DFT results

[PBEsol] ScTi2Cr3 (P4/mmm, tetragonal) (remark: not the ground state): atomic volume = 14.7 Å^3/atom
[PET-MAD-S 1.6 (machine-learned potential)] ZnPo (P63mc), +1% biaxial strain in the (0001) plane: ΔE vs. the undeformed cell = 1.698 meV per atom, average in-plane normal stress (+ tensile, − compressive) = 0.841 GPa
[r²SCAN] Nb5CN4 (R-3m, rhombohedral), at 15 GPa: (V − V_0)/V_0 = -4.292 %
[PBEsol] iridium (Ir), under +3% shear between [110] and [001]: average DOS within approximately ±0.2 eV of the Fermi level = 0.905 states/eV per atom, mean magnitude of the group velocity on the Fermi surface = 7.913 10⁵ m/s, ΔE vs. the undeformed cell = 11.49 meV per atom, shearing stress = 8.786 GPa
[r²SCAN] CaCu4P2 (Cmmm, orthorhombic): crystallographic density D_x = 5.896 g/cc, ⟨d_NN⟩ = 2.417 Å, lattice parameter a = 3.882 Å, b-axis lattice constant = 13.27 Å, c = 3.895 Å, mean radius of the first coordination shell around the copper site = 2.552 Å
[N12] Mn2MoN (R3m): average DOS within approximately ±0.2 eV of the Fermi level = 1.093 states/eV per atom, mean magnitude of the group velocity on the Fermi surface = 2.447 10⁵ m/s, spin polarization around the Fermi energy = -6.40 %, largest on-site spin moment = 1.134 μB, relative energy E_rel (reference: P-6m2 structure) = 38.91 meV per atom
[WC] BaIr2B2 (I4/mmm): calculated energy gap = 0.00 eV
[PBEsol] Fe3Cu2Co2 (C2/m, monoclinic): atomic volume = 11.0 Å^3/atom
[evGW0@r²SCAN] Se2Br (C2/m, monoclinic): calculated minimum direct band gap = 1.734 eV
[HISS] K2Li2HfS4 (C2/m, monoclinic), cell parameters taken from K2Li2HfSe4 (remark: doubtful): CBM effective mass = 0.62 m0
[r²SCAN+D3(BJ)] HfW2O8 (P-3m1), +2% biaxial strain in the (0001) plane: calculated energy gap = 4.05 eV
[PBEsol] ordered Cd0.5Hg0.5S (P4/mmm, tetragonal): Θ_D (elastic) = 236.1 K
[r²SCAN+D3(BJ)] C6H4ClN3 (P-1, triclinic), at 1.5 GPa (remark: doubtful): direction-averaged hole mass m_h (harmonic mean) = 3.481 m0
[LAK] Ga5InN6 (Pmm2): calculated minimum direct band gap = 1.804 eV
[PBEsol] TaNbWMo (P4mm, tetragonal): atomic volume = 16.4 Å^3/atom
[PBEsol] Li2Au2SeS (C2/m, monoclinic), +1% biaxial strain parallel to (010): atomic volume = 23.6 Å^3/atom